Crystal, Space group, Case, Method, Remark, Result
In3IrRh2, Cmmm, "(010) surface plane, 13.1 Å film", DFT (PBEsol), -, surface energy γ 1.5 J/m²
AgLaSi, Cmcm, -, DFT (r2SCAN), -, θD^el 311.9 K
Ag5Au7, C2/m, -, PET-OMAD-S (machine-learned potential), -, heat of formation 0.0 eV atom⁻¹
Al2NbPt3, P4/mmm, -, DFT (LDA), -, density of states within about 0.2 eV of the Fermi energy 0.503 states/eV per atom
GePd5RuSi2, Amm2, "(110) surface plane, 3.5 Å film", DFT (PBEsol), -, calculated bandgap 0.0 eV
CuFe2Sc5, Fmmm, "lithium at the copper position, 1 in 4", DFT (PBEsol), -, substitution energy 1.1 eV
CuInMgPt, F-43m, "(110) surface plane, 4.5 Å film", hybrid DFT (HSE06), -, calculated bandgap 0.0 eV
Sc2PBi, R-3m, -, PET-OMAD-S (machine-learned potential), -, softest optical mode frequency at q = 0 (negative if unstable) 105.8 cm⁻¹
Ag2Ba4O, P21/m, "(100) surface plane, 14.6 Å film", BEEF-vdW, -, electron work function 2.4 eV
CN6Zr7, C2/m, "neutral vacant zirconium site (site 3 of 4), 42-atom cell, from the pure elements", hybrid DFT (HSE06), doubtful: it includes the strain energy of another functional's geometry, defect formation enthalpy ΔHf 3.1 eV
MgLaY, I4mm, -, DFT (PBEsol), -, softest optical mode frequency at q = 0 (negative if unstable) 97.44 cm⁻¹
Ag3Ga2Sr, P6/mmm, "neutral vacant strontium site, 36-atom cell", hybrid DFT (HSE06), -, density of states within about 0.4 eV of the Fermi energy 0.364 states/eV per atom
Al7Co3Ni4, Pm, -, DFT (r2SCAN), -, lattice parameter a 6.378 angstrom; lattice constant b 2.826 angstrom; c-axis lattice parameter 9.060 angstrom
Bi2Ca3HNa, Immm, "(100) surface plane, 9.2 Å film", HISS+SOC, -, calculated bandgap 0.3 eV
CoMn2Zn, P4mm, "copper at the cobalt position, 1 in 8", MACE-MPA-0 (machine-learned potential), -, substitution energy 0.3 eV
Ti3W2Zn, P4/mmm, "(110) surface plane, 6.7 Å film", PET-OMat-S (machine-learned potential), -, surface energy γ 2.1 J/m²
C, P6/mmm, "neutral C vacancy, 72-atom cell", DFT (LDA), doubtful, total spin moment ms of the cell 0.287 μB; max. atomic spin moment ms 0.069 μB
Ca2IrRuSn4, Amm2, "hafnium at the calcium position (next to 3 Ir and 10 Sn), 1 in 8", DFT (r2SCAN), -, density of states within about 0.4 eV of the Fermi energy 0.421 states/eV per atom
Sr2NbO4, I4/mmm, "(100) surface, 4.0 Å film", DFT (PBEsol), -, density of states within about 0.2 eV of the Fermi energy 0.403 states/eV per atom
CdGaSbSe, R3m, -, hybrid DFT (HSE06), -, electron effective mass m* 0.07 mₑ
Sr2Zn3O5, Immm, "(010) surface, 4.2 Å film", DFT (LDA), -, ionisation energy 4.8 eV
TiSiC2, P-4m2, "(100) surface, 11.1 Å film", HSE12s, -, calculated bandgap 1.0 eV
A15 Mo3Pt, Pm-3n, "cobalt at the platinum position, 1 in 8", DFT (r2SCAN), -, density of states within about 0.4 eV of the Fermi energy 0.962 states/eV per atom; degree of spin polarisation around EF -6.73 %; total spin moment ms of the cell 2.858 μB; max. atomic spin moment ms 1.864 μB
Ag5Sc, P4/mmm, "gold at the silver position (next to 10 Ag), 1 in 20", r²SCAN-L, -, density of states within about 0.4 eV of the Fermi energy 0.447 states/eV per atom